CsKFe2Cl8 (C2/m) was studied in r2SCAN+U+rVV10 shifted to the HSE06 gap, where its threshold energy for direct absorption of 1 per micrometer equals 3.78 eV, its calculated onset–gap separation (E_onset − E_gap) equals 0.13 eV, its threshold energy for direct absorption of 10 per micrometer equals 3.91 eV, its optical absorption coefficient for vertical transitions at a wavelength of 589 nm equals 0.00 per μm and its ideal solar cell efficiency for a 0.5 μm thick absorber with direct absorption only equals 0.3 %. lead selenite (PbSeO₃) (P2₁/c) was studied in r2SCAN shifted to the HSE06 gap, where its threshold energy for direct absorption of 1 per micrometer equals 4.69 eV, its calculated onset–gap separation (E_onset − E_gap) equals 0.17 eV, its threshold energy for direct absorption of 10 per micrometer equals 4.95 eV, its optical absorption coefficient for vertical transitions at a wavelength of 589 nm equals 0.00 per μm and its ideal solar cell efficiency for a 0.5 μm thick absorber with direct absorption only equals 0.0 %. SrMn(SeO₄)₂ (R3̄) was studied in r2SCAN+U shifted to the HSE06 gap, where its threshold energy for direct absorption of 1 per micrometer equals 4.90 eV, its calculated onset–gap separation (E_onset − E_gap) equals 0.98 eV, its threshold energy for direct absorption of 10 per micrometer equals 5.59 eV, its optical absorption coefficient for vertical transitions at a wavelength of 589 nm equals 0.00 per μm and its ideal solar cell efficiency for a 0.5 μm thick absorber with direct absorption only equals 0.0 %. Within r2SCAN shifted to the HSE06 gap, BaSbAsO₆ (P312) is found to have a threshold energy for direct absorption of 1 per micrometer of 5.56 eV, a calculated onset–gap separation (E_onset − E_gap) of 0.57 eV, a threshold energy for direct absorption of 10 per micrometer of 5.89 eV, an optical absorption coefficient for vertical transitions at a wavelength of 589 nm of 0.00 per μm and an ideal solar cell efficiency for a 0.5 μm thick absorber with direct absorption only of 0.0 %. C16H15N3O6 (P1) was studied in r2SCAN+rVV10 shifted to the HSE06 gap, where its threshold energy for direct absorption of 1 per micrometer equals 2.77 eV, its calculated onset–gap separation (E_onset − E_gap) equals 0.14 eV, its threshold energy for direct absorption of 10 per micrometer equals 2.77 eV, its optical absorption coefficient for vertical transitions at a wavelength of 589 nm equals 0.00 per μm and its ideal solar cell efficiency for a 0.5 μm thick absorber with direct absorption only equals 5.7 %. Within r2SCAN+rVV10 shifted to the HSE06 gap, C₇H₁₀N₂O₂ (P1̄) is found to have a threshold energy for direct absorption of 1 per micrometer of 5.95 eV, a calculated onset–gap separation (E_onset − E_gap) of 0.10 eV, a threshold energy for direct absorption of 10 per micrometer of 6.01 eV, an optical absorption coefficient for vertical transitions at a wavelength of 589 nm of 0.00 per μm and an ideal solar cell efficiency for a 0.5 μm thick absorber with direct absorption only of 0.0 %. Pr2NCl3 (Ibam) was studied in r2SCAN shifted to the HSE06 gap (remark: 4f levels left out), where its threshold energy for direct absorption of 1 per micrometer equals 4.52 eV, its calculated onset–gap separation (E_onset − E_gap) equals 0.10 eV, its threshold energy for direct absorption of 10 per micrometer equals 4.78 eV, its optical absorption coefficient for vertical transitions at a wavelength of 589 nm equals 0.00 per μm and its ideal solar cell efficiency for a 0.5 μm thick absorber with direct absorption only equals 0.0 %. Within r2SCAN shifted to the HSE06 gap, plutonium(IV) selenite (Pu(SeO₃)₂) (P2₁/c) is found to have a threshold energy for direct absorption of 1 per micrometer of 2.79 eV, a calculated onset–gap separation (E_onset − E_gap) of 0.07 eV, a threshold energy for direct absorption of 10 per micrometer of 3.69 eV, an optical absorption coefficient for vertical transitions at a wavelength of 589 nm of 0.00 per μm and an ideal solar cell efficiency for a 0.5 μm thick absorber with direct absorption only of 6.9 %. FeTiSbO₆ (P4₂nm) was studied in r2SCAN+U shifted to the HSE06 gap, where its threshold energy for direct absorption of 1 per micrometer equals 3.71 eV, its calculated onset–gap separation (E_onset − E_gap) equals 0.56 eV, its threshold energy for direct absorption of 10 per micrometer equals 4.10 eV, its optical absorption coefficient for vertical transitions at a wavelength of 589 nm equals 0.00 per μm and its ideal solar cell efficiency for a 0.5 μm thick absorber with direct absorption only equals 0.6 %. cesium rubidium gadolinium fluoride (Cs₂RbGdF₆) (P2₁/c) was studied in r2SCAN shifted to the HSE06 gap, where its threshold energy for direct absorption of 1 per micrometer equals 8.66 eV, its calculated onset–gap separation (E_onset − E_gap) equals 0.54 eV, its threshold energy for direct absorption of 10 per micrometer equals 9.33 eV, its optical absorption coefficient for vertical transitions at a wavelength of 589 nm equals 0.00 per μm and its ideal solar cell efficiency for a 0.5 μm thick absorber with direct absorption only equals 0.0 %. lead indium chloride (PbInCl₃) (R3̄) was studied in r2SCAN shifted to the HSE06 gap + SOC, where its threshold energy for direct absorption of 1 per micrometer equals 2.83 eV, its calculated onset–gap separation (E_onset − E_gap) equals 0.23 eV, its threshold energy for direct absorption of 10 per micrometer equals 2.93 eV, its optical absorption coefficient for vertical transitions at a wavelength of 589 nm equals 0.00 per μm and its ideal solar cell efficiency for a 0.5 μm thick absorber with direct absorption only equals 6.0 %. Within r2SCAN+rVV10 shifted to the HSE06 gap, sodium thallium yttrium chloride (Na₂TlYCl₆) (R3̄) is found to have a threshold energy for direct absorption of 1 per micrometer of 5.54 eV, a calculated onset–gap separation (E_onset − E_gap) of 0.10 eV, a threshold energy for direct absorption of 10 per micrometer of 5.61 eV, an optical absorption coefficient for vertical transitions at a wavelength of 589 nm of 0.00 per μm and an ideal solar cell efficiency for a 0.5 μm thick absorber with direct absorption only of 0.0 %. NaCaPuCl6 (P-31c) was studied in r2SCAN+rVV10 shifted to the HSE06 gap, where its threshold energy for direct absorption of 1 per micrometer equals 5.82 eV, its calculated onset–gap separation (E_onset − E_gap) equals 2.15 eV, its threshold energy for direct absorption of 10 per micrometer equals 6.13 eV, its optical absorption coefficient for vertical transitions at a wavelength of 589 nm equals 0.00 per μm and its ideal solar cell efficiency for a 0.5 μm thick absorber with direct absorption only equals 0.1 %. NaLaNb4O12 (I4/mmm) was studied in r2SCAN shifted to the HSE06 gap, where its threshold energy for direct absorption of 1 per micrometer equals 3.55 eV, its calculated onset–gap separation (E_onset − E_gap) equals 0.72 eV, its threshold energy for direct absorption of 10 per micrometer equals 4.26 eV, its optical absorption coefficient for vertical transitions at a wavelength of 589 nm equals 0.00 per μm and its ideal solar cell efficiency for a 0.5 μm thick absorber with direct absorption only equals 1.1 %. C12H8Br2O (Ccc2) was studied in r2SCAN+rVV10 shifted to the HSE06 gap, where its threshold energy for direct absorption of 1 per micrometer equals 4.30 eV, its calculated onset–gap separation (E_onset − E_gap) equals 0.11 eV, its threshold energy for direct absorption of 10 per micrometer equals 4.62 eV, its optical absorption coefficient for vertical transitions at a wavelength of 589 nm equals 0.00 per μm and its ideal solar cell efficiency for a 0.5 μm thick absorber with direct absorption only equals 0.0 %. Within r2SCAN shifted to the HSE06 gap, potassium sodium thorium fluoride (K₂NaThF₈) (Pmmm) is found to have a threshold energy for direct absorption of 1 per micrometer of 4.90 eV, a calculated onset–gap separation (E_onset − E_gap) of 0.96 eV, a threshold energy for direct absorption of 10 per micrometer of 5.38 eV, an optical absorption coefficient for vertical transitions at a wavelength of 589 nm of 0.00 per μm and an ideal solar cell efficiency for a 0.5 μm thick absorber with direct absorption only of 0.0 %. Within r2SCAN shifted to the HSE06 gap, yttrium nickel aluminum sulfide (Y₃NiAlS₇) (P6₃) is found to have a threshold energy for direct absorption of 1 per micrometer of 3.02 eV, a calculated onset–gap separation (E_onset − E_gap) of 0.10 eV, a threshold energy for direct absorption of 10 per micrometer of 3.11 eV, an optical absorption coefficient for vertical transitions at a wavelength of 589 nm of 0.00 per μm and an ideal solar cell efficiency for a 0.5 μm thick absorber with direct absorption only of 4.1 %. Within r2SCAN shifted to the HSE06 gap + SOC, strontium bismuth fluoride (SrBi₂F₈) (C2/m) is found to have a threshold energy for direct absorption of 1 per micrometer of 5.20 eV, a calculated onset–gap separation (E_onset − E_gap) of 0.06 eV, a threshold energy for direct absorption of 10 per micrometer of 5.51 eV, an optical absorption coefficient for vertical transitions at a wavelength of 589 nm of 0.00 per μm and an ideal solar cell efficiency for a 0.5 μm thick absorber with direct absorption only of 0.0 %. cobalt pyroarsenate (Co₂As₂O₇) (P1) was studied in r2SCAN+U shifted to the HSE06 gap, where its threshold energy for direct absorption of 1 per micrometer equals 4.24 eV, its calculated onset–gap separation (E_onset − E_gap) equals 0.49 eV, its threshold energy for direct absorption of 10 per micrometer equals 5.25 eV, its optical absorption coefficient for vertical transitions at a wavelength of 589 nm equals 0.00 per μm and its ideal solar cell efficiency for a 0.5 μm thick absorber with direct absorption only equals 0.1 %. Sn₆GeF₁₆ (C2/c) was studied in r2SCAN+rVV10 shifted to the HSE06 gap, where its threshold energy for direct absorption of 1 per micrometer equals 4.72 eV, its calculated onset–gap separation (E_onset − E_gap) equals 0.02 eV, its threshold energy for direct absorption of 10 per micrometer equals 5.33 eV, its optical absorption coefficient for vertical transitions at a wavelength of 589 nm equals 0.00 per μm and its ideal solar cell efficiency for a 0.5 μm thick absorber with direct absorption only equals 0.0 %. Within r2SCAN shifted to the HSE06 gap, SrCa(O₂)₂ (C2) is found to have a threshold energy for direct absorption of 1 per micrometer of 5.65 eV, a calculated onset–gap separation (E_onset − E_gap) of 0.56 eV, a threshold energy for direct absorption of 10 per micrometer of 5.84 eV, an optical absorption coefficient for vertical transitions at a wavelength of 589 nm of 0.00 per μm and an ideal solar cell efficiency for a 0.5 μm thick absorber with direct absorption only of 0.0 %. Within r2SCAN shifted to the HSE06 gap, K₄Na₂Pd(HIO₆)₂·8H₂O (P1̄) is found to have a threshold energy for direct absorption of 1 per micrometer of 4.38 eV, a calculated onset–gap separation (E_onset − E_gap) of 0.51 eV, a threshold energy for direct absorption of 10 per micrometer of 5.45 eV, an optical absorption coefficient for vertical transitions at a wavelength of 589 nm of 0.00 per μm and an ideal solar cell efficiency for a 0.5 μm thick absorber with direct absorption only of 0.0 %. Within r2SCAN+rVV10 shifted to the HSE06 gap, cesium thallium gallium bromide (CsTlGa₂Br₈) (R3̄) is found to have a threshold energy for direct absorption of 1 per micrometer of 4.56 eV, a calculated onset–gap separation (E_onset − E_gap) of 0.18 eV, a threshold energy for direct absorption of 10 per micrometer of 4.94 eV, an optical absorption coefficient for vertical transitions at a wavelength of 589 nm of 0.00 per μm and an ideal solar cell efficiency for a 0.5 μm thick absorber with direct absorption only of 0.0 %. Within r2SCAN+U+rVV10 shifted to the HSE06 gap, Co2PoO3Cl2 (P21/m) is found to have a threshold energy for direct absorption of 1 per micrometer of 4.11 eV, a calculated onset–gap separation (E_onset − E_gap) of 0.13 eV, a threshold energy for direct absorption of 10 per micrometer of 4.63 eV, an optical absorption coefficient for vertical transitions at a wavelength of 589 nm of 0.00 per μm and an ideal solar cell efficiency for a 0.5 μm thick absorber with direct absorption only of 0.0 %. Within r2SCAN shifted to the HSE06 gap, Ca2[B3O4(OH)4]Cl (P21/c) is found to have a threshold energy for direct absorption of 1 per micrometer of 7.50 eV, a calculated onset–gap separation (E_onset − E_gap) of 0.19 eV, a threshold energy for direct absorption of 10 per micrometer of 8.30 eV, an optical absorption coefficient for vertical transitions at a wavelength of 589 nm of 0.00 per μm and an ideal solar cell efficiency for a 0.5 μm thick absorber with direct absorption only of 0.0 %. Within r2SCAN shifted to the HSE06 gap, HoMoO₄F (P2₁/c) (remark: 4f levels left out) is found to have a threshold energy for direct absorption of 1 per micrometer of 5.38 eV, a calculated onset–gap separation (E_onset − E_gap) of 0.13 eV, a threshold energy for direct absorption of 10 per micrometer of 5.44 eV, an optical absorption coefficient for vertical transitions at a wavelength of 589 nm of 0.00 per μm and an ideal solar cell efficiency for a 0.5 μm thick absorber with direct absorption only of 0.0 %. Cs₂CoSiO₄ (Cmc2₁) was studied in r2SCAN+U shifted to the HSE06 gap, where its threshold energy for direct absorption of 1 per micrometer equals 4.57 eV, its calculated onset–gap separation (E_onset − E_gap) equals 0.15 eV, its threshold energy for direct absorption of 10 per micrometer equals 5.29 eV, its optical absorption coefficient for vertical transitions at a wavelength of 589 nm equals 0.00 per μm and its ideal solar cell efficiency for a 0.5 μm thick absorber with direct absorption only equals 0.0 %. Within r2SCAN shifted to the HSE06 gap, lithium hexafluorozirconate (Li₂ZrF₆) (C2/c) is found to have a threshold energy for direct absorption of 1 per micrometer of 8.10 eV, a calculated onset–gap separation (E_onset − E_gap) of 0.13 eV, a threshold energy for direct absorption of 10 per micrometer of 8.51 eV, an optical absorption coefficient for vertical transitions at a wavelength of 589 nm of 0.00 per μm and an ideal solar cell efficiency for a 0.5 μm thick absorber with direct absorption only of 0.0 %. tricalcium tungstate (Ca₃WO₆) (P2₁/c) was studied in r2SCAN shifted to the HSE06 gap, where its threshold energy for direct absorption of 1 per micrometer equals 4.96 eV, its calculated onset–gap separation (E_onset − E_gap) equals 0.26 eV, its threshold energy for direct absorption of 10 per micrometer equals 5.12 eV, its optical absorption coefficient for vertical transitions at a wavelength of 589 nm equals 0.00 per μm and its ideal solar cell efficiency for a 0.5 μm thick absorber with direct absorption only equals 0.0 %. Within r2SCAN+rVV10 shifted to the HSE06 gap, vanadium(V) oxide (V₂O₅) (Pnma) is found to have a threshold energy for direct absorption of 1 per micrometer of 4.36 eV, a calculated onset–gap separation (E_onset − E_gap) of 0.29 eV, a threshold energy for direct absorption of 10 per micrometer of 4.49 eV, an optical absorption coefficient for vertical transitions at a wavelength of 589 nm of 0.00 per μm and an ideal solar cell efficiency for a 0.5 μm thick absorber with direct absorption only of 0.0 %. rubidium orthoborate (Rb₃BO₃) (P2₁/c) was studied in r2SCAN shifted to the HSE06 gap, where its threshold energy for direct absorption of 1 per micrometer equals 5.21 eV, its calculated onset–gap separation (E_onset − E_gap) equals 1.02 eV, its threshold energy for direct absorption of 10 per micrometer equals 5.88 eV, its optical absorption coefficient for vertical transitions at a wavelength of 589 nm equals 0.00 per μm and its ideal solar cell efficiency for a 0.5 μm thick absorber with direct absorption only equals 0.0 %. Within r2SCAN+U shifted to the HSE06 gap, RaCo2F6 (P-31m) is found to have a threshold energy for direct absorption of 1 per micrometer of 5.05 eV, a calculated onset–gap separation (E_onset − E_gap) of 0.19 eV, a threshold energy for direct absorption of 10 per micrometer of 7.96 eV, an optical absorption coefficient for vertical transitions at a wavelength of 589 nm of 0.00 per μm and an ideal solar cell efficiency for a 0.5 μm thick absorber with direct absorption only of 0.0 %.